{"formula": "low-density a-InGaZnO₄ model with ρ = 4.75 g·cm⁻³", "case": "O atom (bonded to 2 In, 1 Ga and 1 Zn; 3.23 Å from the defect) at an O vacancy (charge 0; the missing O was bonded to 2 Ga and 1 Zn; nearest metals Ga at 2.1 Å, Ga at 2.4 Å, Zn at 2.6 Å, In at 3.6 Å and In at 3.6 Å)", "xc": "r2SCAN", "remark": "such values missed their lab check; a learned potential made the glass", "¹⁷O quadrupole coupling constant (C_Q) [MHz]": -2.58, "quadrupole asymmetry parameter η": 0.28}